Simulation summary

With r²SCAN ΔSCF, we obtain for a Be_Ga-F_O pair in β-Ga2O3 (space group C2/m) (charge 0, on the Ga site with 4 O at 1.84 to 1.87 Å and the O site with 3 Ga at 1.84 to 1.94 Å, atom: Be with 3 O at 1.57 to 1.61 Å, part of the defect) (remark: such values missed their lab check, which had only other elements) a Be 1s XPS chemical shift vs. Be on the Ga site (q = -1) of 0.69 eV.